First-principles data

| Compound | Functional | Theoretical largest energy gap near the Fermi level [eV] | Theoretical energy separation between the highest filled and lowest empty states [eV] |
|---|---|---|---|
| 4M-yttrium fluoroselenide | hybrid DFT (HSE06) | 3.054 | 3.054 |